Relaxed structures from a DFT study of the reaction O-H* + O-GaMe2* → (O)2GaMe* + CH4 (later ligand exchange; following O-H* + GaMe3 → O-GaMe2* + CH4; the grafted Ga is bonded to one O and one OH of the surface) on Si(100)-(2×1), with one OH and one H on each dimer, and every OH on the same side of the row

They can include metastable forms, forms that only their symmetry keeps from distorting, and reference structures, such as a clean host or a free molecule. Many lattices were held, and may come from another functional. Learned potentials proposed many of the starting structures, and made any amorphous part.

A slab (2 C, 1 Ga, 29 H, 4 O and 56 Si atoms), relaxed in r2SCAN+rVV10 with the first 32 atoms held:
92
Lattice="10.8715 0 0 0 10.8715 0 0 0 25" pbc="T T F"
H 0.806 0.806 6.005
H 6.239 0.804 6
H 1.912 1.912 6.005
H 7.35 1.914 6
H 3.524 3.524 6.005
H 8.957 3.522 6
H 4.63 4.63 6.005
H 10.068 4.632 6
H 0.804 6.239 6
H 6.242 6.242 6.005
H 7.348 7.348 6.005
H 1.914 7.35 6
H 3.522 8.957 6
H 8.959 8.959 6.005
H 4.632 10.068 6
H 10.066 10.066 6.005
Si 0 0 6.928
Si 5.436 0 6.928
Si 2.718 2.718 6.928
Si 8.154 2.718 6.928
Si 0 5.436 6.928
Si 5.436 5.436 6.928
Si 2.718 8.154 6.928
Si 8.154 8.154 6.928
Si 4.077 1.359 8.287
Si 9.513 1.359 8.287
Si 1.359 4.077 8.287
Si 6.795 4.077 8.287
Si 4.077 6.795 8.287
Si 9.513 6.795 8.287
Si 1.359 9.513 8.287
Si 6.795 9.513 8.287
Si 8.133 0.022 9.645
Si 5.467 2.694 9.639
Si 10.847 2.741 9.641
Si 8.169 5.414 9.643
Si 2.695 5.46 9.641
Si 0.018 8.141 9.645
Si 5.412 8.177 9.643
Si 2.739 10.843 9.639
Si 1.351 1.347 10.91
Si 4.086 4.078 10.905
Si 6.79 6.797 10.925
Si 9.513 9.522 10.935
Si 6.802 1.36 11.083
Si 9.504 4.074 11.075
Si 1.358 6.803 11.071
Si 4.076 9.511 11.079
Si 2.749 2.684 12.194
Si 5.433 5.43 12.245
Si 8.166 8.139 12.243
Si 10.87 0.013 12.264
Si 8.165 2.71 12.491
Si 10.87 5.439 12.453
Si 2.713 8.157 12.479
Si 5.444 10.865 12.472
Si 1.425 3.963 13.623
Si 4.01 1.412 13.718
Si 6.729 4.146 13.723
Si 4.136 6.724 13.736
Si 9.453 6.854 13.735
Si 6.866 9.429 13.715
Si 1.294 9.59 13.733
Si 9.6 1.309 13.777
Si 2.215 0.512 14.944
Si 4.933 3.212 14.921
Si 3.185 4.878 14.857
Si 7.65 5.935 14.941
Si 10.372 8.66 14.937
Si 8.645 10.36 14.944
Si 0.533 2.27 15.001
Si 5.933 7.643 14.95
H 2.617 0.123 16.331
H 5.274 2.876 16.337
H 8.002 5.565 16.345
H 10.735 8.303 16.343
O 2.532 5.185 16.411
O 0.223 2.844 16.478
O 5.414 8.032 16.485
O 8.091 10.7 16.482
H 8.639 0.424 17.004
H 3.03 5.8 16.964
H 5.959 8.671 16.959
H 10.475 5.891 17.35
Ga 1.156 3.924 17.681
H 3.152 2.352 17.797
C 0.006 5.394 18.236
C 2.567 2.89 18.547
H 10.034 5.015 18.82
H 0.535 6.134 18.841
H 3.245 3.521 19.126
H 2.132 2.149 19.223

A slab (2 C, 1 Ga, 29 H, 4 O and 56 Si atoms), relaxed in r2SCAN+rVV10 with the first 32 atoms held:
92
Lattice="10.8715 0 0 0 10.8715 0 0 0 25" pbc="T T F"
H 0.806 0.806 6.005
H 6.239 0.804 6
H 1.912 1.912 6.005
H 7.35 1.914 6
H 3.524 3.524 6.005
H 8.957 3.522 6
H 4.63 4.63 6.005
H 10.068 4.632 6
H 0.804 6.239 6
H 6.242 6.242 6.005
H 7.348 7.348 6.005
H 1.914 7.35 6
H 3.522 8.957 6
H 8.959 8.959 6.005
H 4.632 10.068 6
H 10.066 10.066 6.005
Si 0 0 6.928
Si 5.436 0 6.928
Si 2.718 2.718 6.928
Si 8.154 2.718 6.928
Si 0 5.436 6.928
Si 5.436 5.436 6.928
Si 2.718 8.154 6.928
Si 8.154 8.154 6.928
Si 4.077 1.359 8.287
Si 9.513 1.359 8.287
Si 1.359 4.077 8.287
Si 6.795 4.077 8.287
Si 4.077 6.795 8.287
Si 9.513 6.795 8.287
Si 1.359 9.513 8.287
Si 6.795 9.513 8.287
Si 8.133 0.022 9.645
Si 5.467 2.695 9.639
Si 10.847 2.741 9.641
Si 8.169 5.414 9.643
Si 2.695 5.46 9.641
Si 0.019 8.141 9.644
Si 5.412 8.177 9.643
Si 2.738 10.843 9.639
Si 1.351 1.347 10.91
Si 4.086 4.078 10.907
Si 6.789 6.796 10.924
Si 9.514 9.522 10.933
Si 6.802 1.36 11.082
Si 9.504 4.074 11.075
Si 1.359 6.803 11.072
Si 4.075 9.51 11.079
Si 2.749 2.684 12.195
Si 5.432 5.432 12.248
Si 8.168 8.137 12.239
Si 10.869 0.012 12.264
Si 8.164 2.71 12.49
Si 10.869 5.44 12.452
Si 2.713 8.156 12.481
Si 5.443 10.865 12.47
Si 1.425 3.965 13.622
Si 4.01 1.412 13.718
Si 6.729 4.146 13.723
Si 4.136 6.727 13.743
Si 9.453 6.854 13.734
Si 6.867 9.427 13.706
Si 1.293 9.59 13.732
Si 9.597 1.308 13.776
Si 2.214 0.512 14.943
Si 4.934 3.211 14.921
Si 3.185 4.877 14.859
Si 7.652 5.935 14.941
Si 10.372 8.66 14.936
Si 8.641 10.357 14.941
Si 0.531 2.268 14.996
Si 5.939 7.649 14.951
H 2.612 0.125 16.331
H 5.275 2.872 16.336
H 8.008 5.566 16.344
H 10.733 8.305 16.343
O 2.533 5.178 16.414
O 0.217 2.837 16.474
O 5.44 8.06 16.486
O 8.073 10.686 16.476
H 5.984 8.718 16.933
H 8.626 0.386 17.019
H 3.032 5.79 16.969
H 10.534 5.935 17.335
Ga 1.15 3.918 17.674
H 3.164 2.367 17.811
C 0 5.392 18.221
C 2.553 2.886 18.554
H 9.986 5.008 18.736
H 0.506 6.093 18.889
H 2.11 2.13 19.208
H 3.21 3.517 19.16

A slab (2 C, 1 Ga, 29 H, 4 O and 56 Si atoms), relaxed in r2SCAN+rVV10 with the first 32 atoms held:
92
Lattice="10.8715 0 0 0 10.8715 0 0 0 25" pbc="T T F"
H 0.806 0.806 6.005
H 6.239 0.804 6
H 1.912 1.912 6.005
H 7.35 1.914 6
H 3.524 3.524 6.005
H 8.957 3.522 6
H 4.63 4.63 6.005
H 10.068 4.632 6
H 0.804 6.239 6
H 6.242 6.242 6.005
H 7.348 7.348 6.005
H 1.914 7.35 6
H 3.522 8.957 6
H 8.959 8.959 6.005
H 4.632 10.068 6
H 10.066 10.066 6.005
Si 0 0 6.928
Si 5.436 0 6.928
Si 2.718 2.718 6.928
Si 8.154 2.718 6.928
Si 0 5.436 6.928
Si 5.436 5.436 6.928
Si 2.718 8.154 6.928
Si 8.154 8.154 6.928
Si 4.077 1.359 8.287
Si 9.513 1.359 8.287
Si 1.359 4.077 8.287
Si 6.795 4.077 8.287
Si 4.077 6.795 8.287
Si 9.513 6.795 8.287
Si 1.359 9.513 8.287
Si 6.795 9.513 8.287
Si 8.131 0.026 9.643
Si 5.463 2.703 9.642
Si 10.848 2.739 9.644
Si 8.173 5.404 9.641
Si 2.695 5.461 9.643
Si 0.028 8.138 9.64
Si 5.411 8.176 9.64
Si 2.73 10.848 9.643
Si 1.343 1.349 10.927
Si 4.082 4.085 10.92
Si 6.788 6.784 10.91
Si 9.527 9.526 10.916
Si 6.803 1.373 11.079
Si 9.507 4.069 11.082
Si 1.361 6.801 11.078
Si 4.069 9.51 11.072
Si 2.743 2.691 12.212
Si 8.188 8.121 12.19
Si 10.849 0.016 12.279
Si 5.43 5.445 12.26
Si 5.438 -0.001 12.445
Si 8.166 2.711 12.507
Si 0 5.433 12.46
Si 2.715 8.159 12.487
Si 6.909 9.443 13.613
Si 4.018 1.413 13.72
Si 1.437 3.983 13.657
Si 6.726 4.156 13.732
Si 9.458 6.866 13.72
Si 1.28 9.585 13.732
Si 9.56 1.28 13.817
Si 4.129 6.73 13.771
Si 2.214 0.508 14.935
Si 4.939 3.212 14.93
Si 3.192 4.882 14.929
Si 7.662 5.95 14.941
Si 5.99 7.692 14.868
Si 10.362 8.661 14.945
Si 0.518 2.248 14.961
Si 8.59 10.331 15.014
H 2.601 0.129 16.331
H 5.29 2.857 16.34
H 10.76 8.248 16.325
H 8.006 5.6 16.35
O 0.15 2.78 16.487
O 2.567 5.144 16.462
O 5.679 8.286 16.456
H 4.819 8.72 16.54
O 7.981 10.596 16.48
H 0.725 3.484 16.812
H 3.194 5.389 17.149
H 5.041 0.325 17.498
Ga 7.012 9.602 17.718
H 8.777 7.766 17.771
C 5.514 10.688 18.344
C 8.095 8.19 18.51
H 7.469 7.386 18.905
H 4.759 10.102 18.875
H 5.875 0.592 19.026
H 8.695 8.592 19.33

A slab (2 C, 1 Ga, 29 H, 4 O and 56 Si atoms), relaxed in r2SCAN+rVV10 with the first 32 atoms held:
92
Lattice="10.8715 0 0 0 10.8715 0 0 0 25" pbc="T T F"
H 0.806 0.806 6.006
H 6.239 0.804 6
H 1.912 1.912 6.006
H 7.35 1.914 6
H 3.524 3.524 6.006
H 8.957 3.522 6
H 4.63 4.63 6.006
H 10.068 4.632 6
H 0.804 6.239 6
H 6.242 6.242 6.006
H 7.348 7.348 6.006
H 1.914 7.35 6
H 3.522 8.957 6
H 8.959 8.959 6.006
H 4.632 10.068 6
H 10.066 10.066 6.006
Si 0 0 6.928
Si 5.436 0 6.928
Si 2.718 2.718 6.928
Si 8.154 2.718 6.928
Si 0 5.436 6.928
Si 5.436 5.436 6.928
Si 2.718 8.154 6.928
Si 8.154 8.154 6.928
Si 4.077 1.359 8.287
Si 9.513 1.359 8.287
Si 1.359 4.077 8.287
Si 6.795 4.077 8.287
Si 4.077 6.795 8.287
Si 9.513 6.795 8.287
Si 1.359 9.513 8.287
Si 6.795 9.513 8.287
Si 8.133 0.023 9.645
Si 5.467 2.695 9.64
Si 10.847 2.741 9.642
Si 8.17 5.414 9.643
Si 2.695 5.46 9.641
Si 0.02 8.142 9.645
Si 5.413 8.177 9.643
Si 2.738 10.843 9.64
Si 1.351 1.348 10.91
Si 4.085 4.079 10.908
Si 6.79 6.796 10.925
Si 9.515 9.524 10.933
Si 6.802 1.362 11.082
Si 9.505 4.075 11.076
Si 1.36 6.803 11.073
Si 4.076 9.51 11.079
Si 2.748 2.685 12.196
Si 5.431 5.432 12.249
Si 8.169 8.137 12.237
Si 10.869 0.015 12.265
Si 8.165 2.711 12.492
Si -0.001 5.439 12.454
Si 2.714 8.156 12.483
Si 5.443 10.867 12.468
Si 1.424 3.964 13.627
Si 4.009 1.412 13.718
Si 6.729 4.147 13.723
Si 4.136 6.726 13.746
Si 9.454 6.855 13.733
Si 6.868 9.429 13.703
Si 1.294 9.592 13.732
Si 9.599 1.31 13.779
Si 2.215 0.513 14.945
Si 4.934 3.211 14.921
Si 3.184 4.876 14.863
Si 7.651 5.937 14.94
Si 5.94 7.651 14.949
Si 10.372 8.661 14.935
Si 8.641 10.357 14.94
Si 0.532 2.269 15.004
H 2.616 0.123 16.331
H 5.275 2.87 16.336
H 8.005 5.566 16.343
H 10.734 8.304 16.341
O 2.532 5.172 16.42
O 0.221 2.837 16.483
O 5.444 8.065 16.485
O 8.071 10.684 16.475
H 5.989 8.724 16.93
H 8.619 0.393 17.014
H 3.041 5.771 16.981
H 10.444 5.878 17.306
Ga 1.133 3.928 17.691
H 3.134 2.365 17.863
C 10.856 5.413 18.205
C 2.531 2.909 18.594
H 10.02 5.057 18.812
H 0.521 6.175 18.777
H 3.194 3.551 19.18
H 2.085 2.175 19.271

A slab (2 C, 1 Ga, 29 H, 4 O and 56 Si atoms), relaxed in r2SCAN+rVV10 with the first 32 atoms held:
92
Lattice="10.8715 0 0 0 10.8715 0 0 0 27.5" pbc="T T F"
H 0.806 0.806 6.006
H 6.239 0.804 6
H 1.912 1.912 6.006
H 7.35 1.914 6
H 3.524 3.524 6.006
H 8.957 3.522 6
H 4.63 4.63 6.006
H 10.068 4.632 6
H 0.804 6.239 6
H 6.242 6.242 6.006
H 7.348 7.348 6.006
H 1.914 7.35 6
H 3.522 8.957 6
H 8.959 8.959 6.006
H 4.632 10.068 6
H 10.066 10.066 6.006
Si 0 0 6.928
Si 5.436 0 6.928
Si 2.718 2.718 6.928
Si 8.154 2.718 6.928
Si 0 5.436 6.928
Si 5.436 5.436 6.928
Si 2.718 8.154 6.928
Si 8.154 8.154 6.928
Si 4.077 1.359 8.287
Si 9.513 1.359 8.287
Si 1.359 4.077 8.287
Si 6.795 4.077 8.287
Si 4.077 6.795 8.287
Si 9.513 6.795 8.287
Si 1.359 9.513 8.287
Si 6.795 9.513 8.287
Si 8.133 0.023 9.645
Si 5.468 2.695 9.639
Si 10.847 2.741 9.641
Si 8.169 5.414 9.643
Si 2.695 5.46 9.641
Si 0.02 8.141 9.645
Si 5.413 8.177 9.643
Si 2.739 10.843 9.639
Si 1.351 1.346 10.909
Si 4.087 4.08 10.906
Si 6.79 6.797 10.924
Si 9.516 9.524 10.933
Si 6.802 1.361 11.083
Si 9.504 4.075 11.074
Si 1.36 6.803 11.072
Si 4.077 9.51 11.079
Si 2.751 2.682 12.193
Si 5.433 5.433 12.247
Si 8.169 8.138 12.238
Si 0 0.012 12.264
Si 8.164 2.71 12.491
Si 0 5.437 12.451
Si 2.715 8.157 12.482
Si 5.445 10.864 12.471
Si 1.426 3.959 13.621
Si 4.01 1.41 13.717
Si 6.729 4.148 13.722
Si 4.138 6.726 13.745
Si 9.455 6.854 13.731
Si 6.87 9.429 13.708
Si 1.295 9.59 13.734
Si 9.598 1.308 13.776
Si 2.215 0.512 14.947
Si 4.935 3.21 14.917
Si 3.184 4.875 14.857
Si 7.652 5.938 14.937
Si 10.373 8.658 14.937
Si 8.645 10.358 14.943
Si 0.529 2.269 14.999
Si 5.941 7.65 14.952
H 2.618 0.128 16.334
H 5.28 2.868 16.33
H 8.002 5.57 16.343
H 10.734 8.299 16.343
O 2.523 5.173 16.41
O 0.208 2.848 16.472
O 5.443 8.054 16.489
O 8.093 10.694 16.483
H 8.634 0.43 16.998
H 3.021 5.782 16.97
H 6.009 8.68 16.955
H 10.506 5.884 17.446
H 3.183 2.329 17.724
Ga 1.172 3.889 17.685
C 0.045 5.35 18.306
C 2.593 2.826 18.498
H 10.079 4.957 18.889
H 0.592 6.061 18.932
H 2.165 2.051 19.138
H 3.268 3.434 19.105

A slab (2 C, 1 Ga, 29 H, 4 O and 56 Si atoms), relaxed in r2SCAN+rVV10 with the first 32 atoms held:
92
Lattice="10.8715 0 0 0 10.8715 0 0 0 27.5" pbc="T T F"
H 0.806 0.806 6.006
H 6.239 0.804 6
H 1.912 1.912 6.006
H 7.35 1.914 6
H 3.524 3.524 6.006
H 8.957 3.522 6
H 4.63 4.63 6.006
H 10.068 4.632 6
H 0.804 6.239 6
H 6.242 6.242 6.006
H 7.348 7.348 6.006
H 1.914 7.35 6
H 3.522 8.957 6
H 8.959 8.959 6.006
H 4.632 10.068 6
H 10.066 10.066 6.006
Si 0 0 6.928
Si 5.436 0 6.928
Si 2.718 2.718 6.928
Si 8.154 2.718 6.928
Si 0 5.436 6.928
Si 5.436 5.436 6.928
Si 2.718 8.154 6.928
Si 8.154 8.154 6.928
Si 4.077 1.359 8.287
Si 9.513 1.359 8.287
Si 1.359 4.077 8.287
Si 6.795 4.077 8.287
Si 4.077 6.795 8.287
Si 9.513 6.795 8.287
Si 1.359 9.513 8.287
Si 6.795 9.513 8.287
Si 8.133 0.024 9.645
Si 5.469 2.7 9.639
Si 10.846 2.74 9.641
Si 8.163 5.413 9.643
Si 2.697 5.462 9.642
Si 0.026 8.142 9.643
Si 5.412 8.175 9.645
Si 2.738 10.836 9.638
Si 1.349 1.339 10.905
Si 4.096 4.09 10.909
Si 6.778 6.786 10.931
Si 9.521 9.526 10.928
Si 6.802 1.364 11.08
Si 9.497 4.072 11.072
Si 1.368 6.81 11.075
Si 4.073 9.504 11.083
Si 2.765 2.67 12.167
Si 8.179 8.128 12.216
Si 10.866 0.016 12.274
Si 5.413 5.448 12.284
Si 10.87 5.437 12.434
Si 8.155 2.716 12.499
Si 2.726 8.149 12.506
Si 5.444 10.866 12.46
Si 1.458 3.975 13.565
Si 4.019 1.417 13.712
Si 6.716 4.146 13.741
Si 9.455 6.848 13.721
Si 6.876 9.419 13.666
Si 1.293 9.59 13.739
Si 9.587 1.314 13.794
Si 4.122 6.721 13.818
Si 2.219 0.522 14.936
Si 0.559 2.291 14.936
Si 4.91 3.219 14.937
Si 3.134 4.873 14.945
Si 7.653 5.942 14.939
Si 10.368 8.652 14.931
Si 8.628 10.339 14.931
Si 5.958 7.679 14.965
H 2.601 0.172 16.339
H 5.266 2.83 16.337
H 8.039 5.576 16.338
H 10.716 8.281 16.34
O 0.293 2.92 16.439
O 2.478 5.109 16.438
O 5.594 8.2 16.5
O 8.013 10.621 16.464
H 6.152 8.924 16.81
H 8.554 0.291 17.048
Ga 1.027 4.378 17.222
H 3.266 3.205 18.163
H 1.893 2.07 18.404
H 10.273 5.841 18.431
C 0.207 5.185 18.765
C 2.767 2.534 18.867
H 3.469 1.746 19.138
H 0.941 5.776 19.313
H 10.656 4.415 19.412
H 2.476 3.085 19.761

A slab (1 C, 1 Ga, 25 H, 4 O and 56 Si atoms), relaxed in r2SCAN+rVV10 with the first 32 atoms held:
87
Lattice="10.8715 0 0 0 10.8715 0 0 0 27.5" pbc="T T F"
H 0.806 0.806 6.006
H 6.239 0.804 6
H 1.912 1.912 6.006
H 7.35 1.914 6
H 3.524 3.524 6.006
H 8.957 3.522 6
H 4.63 4.63 6.006
H 10.068 4.632 6
H 0.804 6.239 6
H 6.242 6.242 6.006
H 7.348 7.348 6.006
H 1.914 7.35 6
H 3.522 8.957 6
H 8.959 8.959 6.006
H 4.632 10.068 6
H 10.066 10.066 6.006
Si 0 0 6.928
Si 5.436 0 6.928
Si 2.718 2.718 6.928
Si 8.154 2.718 6.928
Si 0 5.436 6.928
Si 5.436 5.436 6.928
Si 2.718 8.154 6.928
Si 8.154 8.154 6.928
Si 4.077 1.359 8.287
Si 9.513 1.359 8.287
Si 1.359 4.077 8.287
Si 6.795 4.077 8.287
Si 4.077 6.795 8.287
Si 9.513 6.795 8.287
Si 1.359 9.513 8.287
Si 6.795 9.513 8.287
Si 8.133 0.024 9.645
Si 5.469 2.7 9.639
Si 10.846 2.74 9.641
Si 8.163 5.412 9.643
Si 2.697 5.462 9.642
Si 0.025 8.143 9.643
Si 5.412 8.175 9.645
Si 2.738 10.836 9.638
Si 1.348 1.339 10.905
Si 4.097 4.09 10.909
Si 6.778 6.785 10.93
Si 9.521 9.526 10.928
Si 6.802 1.365 11.081
Si 9.496 4.07 11.072
Si 1.367 6.811 11.074
Si 4.073 9.504 11.083
Si 2.766 2.669 12.166
Si 8.177 8.129 12.214
Si 10.865 0.017 12.275
Si 5.414 5.447 12.284
Si 10.87 5.437 12.432
Si 8.154 2.716 12.501
Si 2.726 8.149 12.506
Si 5.442 10.867 12.461
Si 1.459 3.975 13.562
Si 4.017 1.42 13.714
Si 6.714 4.145 13.742
Si 9.455 6.848 13.718
Si 6.876 9.419 13.665
Si 1.294 9.592 13.738
Si 9.586 1.314 13.797
Si 4.121 6.72 13.817
Si 2.216 0.524 14.939
Si 0.559 2.293 14.936
Si 4.91 3.22 14.942
Si 3.134 4.871 14.946
Si 7.652 5.942 14.937
Si 10.37 8.652 14.929
Si 8.628 10.337 14.932
Si 5.958 7.679 14.965
H 2.598 0.171 16.34
H 5.265 2.829 16.341
H 8.04 5.576 16.336
H 10.718 8.28 16.337
O 0.293 2.935 16.436
O 2.468 5.107 16.437
O 5.59 8.198 16.498
O 8.008 10.605 16.465
H 6.154 8.914 16.816
H 8.565 0.226 17.076
Ga 0.935 4.472 17.134
H 9.987 5.777 18.245
C 0.052 5.345 18.604
H 0.686 6.136 19.003
H 10.691 4.619 19.385

A slab (1 C, 1 Ga, 25 H, 4 O and 56 Si atoms), relaxed in r2SCAN+rVV10 with the first 32 atoms held:
87
Lattice="10.8715 0 0 0 10.8715 0 0 0 27.5" pbc="T T F"
H 0.806 0.806 6.006
H 6.239 0.804 6
H 1.912 1.912 6.006
H 7.35 1.914 6
H 3.524 3.524 6.006
H 8.957 3.522 6
H 4.63 4.63 6.006
H 10.068 4.632 6
H 0.804 6.239 6
H 6.242 6.242 6.006
H 7.348 7.348 6.006
H 1.914 7.35 6
H 3.522 8.957 6
H 8.959 8.959 6.006
H 4.632 10.068 6
H 10.066 10.066 6.006
Si 0 0 6.928
Si 5.436 0 6.928
Si 2.718 2.718 6.928
Si 8.154 2.718 6.928
Si 0 5.436 6.928
Si 5.436 5.436 6.928
Si 2.718 8.154 6.928
Si 8.154 8.154 6.928
Si 4.077 1.359 8.287
Si 9.513 1.359 8.287
Si 1.359 4.077 8.287
Si 6.795 4.077 8.287
Si 4.077 6.795 8.287
Si 9.513 6.795 8.287
Si 1.359 9.513 8.287
Si 6.795 9.513 8.287
Si 8.133 0.022 9.647
Si 5.473 2.691 9.636
Si 10.846 2.741 9.64
Si 8.162 5.421 9.646
Si 2.695 5.462 9.64
Si 0.015 8.146 9.646
Si 5.414 8.175 9.647
Si 2.745 10.835 9.636
Si 1.354 1.339 10.894
Si 4.097 4.081 10.895
Si 6.784 6.798 10.942
Si 9.508 9.523 10.942
Si 6.801 1.356 11.087
Si 9.495 4.075 11.068
Si 1.361 6.812 11.068
Si 4.081 9.506 11.087
Si 2.767 2.669 12.16
Si 0.006 0.015 12.259
Si 5.421 5.429 12.261
Si 8.157 8.15 12.26
Si 10.863 5.444 12.432
Si 8.157 2.715 12.491
Si 2.722 8.149 12.49
Si 5.45 10.858 12.485
Si 1.457 3.978 13.552
Si 4.016 1.42 13.711
Si 6.717 4.14 13.735
Si 9.453 6.853 13.734
Si 1.297 9.59 13.732
Si 9.603 1.316 13.765
Si 4.119 6.704 13.766
Si 6.872 9.436 13.759
Si 2.216 0.524 14.933
Si 0.564 2.296 14.922
Si 4.911 3.219 14.935
Si 3.138 4.871 14.923
Si 7.648 5.932 14.941
Si 10.377 8.659 14.937
Si 5.925 7.643 14.97
Si 8.665 10.38 14.969
H 2.59 0.174 16.337
H 5.259 2.843 16.339
H 8.023 5.558 16.342
H 10.756 8.287 16.338
O 0.303 2.944 16.423
O 2.49 5.129 16.425
O 5.508 8.114 16.508
O 8.194 10.789 16.509
H 8.739 0.574 16.954
H 4.851 7.568 16.951
Ga 0.959 4.472 17.125
H 10.491 6.26 18.242
C 0.095 5.346 18.607
H 10.207 4.696 19.04
H 0.834 5.619 19.362

A slab (1 C, 1 Ga, 25 H, 4 O and 56 Si atoms), relaxed in r2SCAN+rVV10 with the first 32 atoms held:
87
Lattice="10.8715 0 0 0 10.8715 0 0 0 27.5" pbc="T T F"
H 0.806 0.806 6.006
H 6.239 0.804 6
H 1.912 1.912 6.006
H 7.35 1.914 6
H 3.524 3.524 6.006
H 8.957 3.522 6
H 4.63 4.63 6.006
H 10.068 4.632 6
H 0.804 6.239 6
H 6.242 6.242 6.006
H 7.348 7.348 6.006
H 1.914 7.35 6
H 3.522 8.957 6
H 8.959 8.959 6.006
H 4.632 10.068 6
H 10.066 10.066 6.006
Si 0 0 6.928
Si 5.436 0 6.928
Si 2.718 2.718 6.928
Si 8.154 2.718 6.928
Si 0 5.436 6.928
Si 5.436 5.436 6.928
Si 2.718 8.154 6.928
Si 8.154 8.154 6.928
Si 4.077 1.359 8.287
Si 9.513 1.359 8.287
Si 1.359 4.077 8.287
Si 6.795 4.077 8.287
Si 4.077 6.795 8.287
Si 9.513 6.795 8.287
Si 1.359 9.513 8.287
Si 6.795 9.513 8.287
Si 8.133 0.024 9.644
Si 5.469 2.7 9.64
Si 10.846 2.74 9.641
Si 8.163 5.413 9.644
Si 2.697 5.461 9.642
Si 0.025 8.143 9.643
Si 5.412 8.175 9.645
Si 2.739 10.836 9.639
Si 1.349 1.34 10.905
Si 4.096 4.09 10.911
Si 6.777 6.786 10.931
Si 9.521 9.527 10.927
Si 6.802 1.364 11.081
Si 9.497 4.071 11.072
Si 1.368 6.81 11.074
Si 4.073 9.503 11.084
Si 2.764 2.67 12.169
Si 8.177 8.13 12.215
Si 10.867 0.016 12.273
Si 5.415 5.447 12.286
Si 10.87 5.437 12.432
Si 8.156 2.715 12.5
Si 2.728 8.146 12.507
Si 5.444 10.865 12.461
Si 1.458 3.976 13.568
Si 4.019 1.418 13.713
Si 6.717 4.145 13.742
Si 9.455 6.849 13.716
Si 6.876 9.419 13.67
Si 1.295 9.589 13.736
Si 9.588 1.313 13.795
Si 4.122 6.718 13.822
Si 2.219 0.52 14.936
Si 0.561 2.288 14.936
Si 4.914 3.217 14.941
Si 3.137 4.867 14.949
Si 7.656 5.94 14.939
Si 10.371 8.65 14.928
Si 8.632 10.338 14.932
Si 5.96 7.677 14.969
H 2.598 0.168 16.338
H 5.268 2.825 16.34
H 8.051 5.574 16.336
H 10.722 8.275 16.335
O 0.303 2.915 16.445
O 2.481 5.09 16.447
O 5.595 8.191 16.505
O 8.018 10.617 16.465
H 6.15 8.914 16.821
H 8.573 0.255 17.065
Ga 0.993 4.405 17.193
H 10.102 5.61 18.502
C 0.202 5.184 18.765
H 0.847 5.969 19.157
H 0.046 4.415 19.522

A slab (1 C, 1 Ga, 25 H, 4 O and 56 Si atoms), relaxed in r2SCAN+rVV10 with the first 32 atoms held:
87
Lattice="10.8715 0 0 0 10.8715 0 0 0 27.5" pbc="T T F"
H 0.806 0.806 6.006
H 6.239 0.804 6
H 1.912 1.912 6.006
H 7.35 1.914 6
H 3.524 3.524 6.006
H 8.957 3.522 6
H 4.63 4.63 6.006
H 10.068 4.632 6
H 0.804 6.239 6
H 6.242 6.242 6.006
H 7.348 7.348 6.006
H 1.914 7.35 6
H 3.522 8.957 6
H 8.959 8.959 6.006
H 4.632 10.068 6
H 10.066 10.066 6.006
Si 0 0 6.928
Si 5.436 0 6.928
Si 2.718 2.718 6.928
Si 8.154 2.718 6.928
Si 0 5.436 6.928
Si 5.436 5.436 6.928
Si 2.718 8.154 6.928
Si 8.154 8.154 6.928
Si 4.077 1.359 8.287
Si 9.513 1.359 8.287
Si 1.359 4.077 8.287
Si 6.795 4.077 8.287
Si 4.077 6.795 8.287
Si 9.513 6.795 8.287
Si 1.359 9.513 8.287
Si 6.795 9.513 8.287
Si 8.133 0.025 9.645
Si 5.469 2.7 9.639
Si 10.846 2.74 9.641
Si 8.163 5.413 9.644
Si 2.697 5.462 9.642
Si 0.025 8.143 9.643
Si 5.412 8.175 9.645
Si 2.738 10.836 9.639
Si 1.349 1.34 10.905
Si 4.096 4.09 10.91
Si 6.777 6.786 10.931
Si 9.521 9.527 10.928
Si 6.802 1.365 11.081
Si 9.497 4.071 11.072
Si 1.367 6.81 11.074
Si 4.073 9.503 11.084
Si 2.764 2.671 12.169
Si 8.177 8.13 12.214
Si 10.866 0.017 12.275
Si 5.414 5.446 12.284
Si 10.87 5.437 12.432
Si 8.155 2.715 12.501
Si 2.726 8.146 12.506
Si 5.443 10.866 12.461
Si 1.457 3.976 13.568
Si 4.018 1.419 13.713
Si 6.716 4.146 13.742
Si 9.454 6.849 13.716
Si 6.876 9.419 13.668
Si 1.294 9.59 13.737
Si 9.587 1.313 13.797
Si 4.121 6.718 13.819
Si 2.218 0.521 14.937
Si 0.561 2.289 14.939
Si 4.913 3.217 14.94
Si 3.137 4.867 14.95
Si 7.654 5.942 14.938
Si 10.369 8.651 14.929
Si 8.629 10.338 14.933
Si 5.957 7.677 14.966
H 2.6 0.168 16.338
H 5.267 2.827 16.339
H 8.048 5.576 16.336
H 10.722 8.275 16.335
O 0.304 2.918 16.446
O 2.483 5.092 16.448
O 5.583 8.192 16.498
O 8.013 10.617 16.465
H 6.139 8.912 16.82
H 8.562 0.265 17.062
Ga 0.989 4.415 17.189
H 10.234 5.861 18.413
C 0.179 5.214 18.741
H 0.912 5.814 19.279
H 10.641 4.441 19.392
